Computed values

Task: estimate the HSE06 ΔSCF on r2SCAN+rVV10 geometries result for a C atom (in C4H10AlO; bonded to 3 H and Al) of reacted AlMe2(OiPr) (split into C4H10AlO (on Al and N) and CH3 (on Al)) on clean AlN(10-10) (adsorbed at an areal density of 0.59/nm²) (remark: not checked against measurements; other products may be lower).
Answer: core-level C 1s binding-energy shift (relative to C bonded to 3 H and Al in gaseous AlMe2(OiPr)) -0.90 eV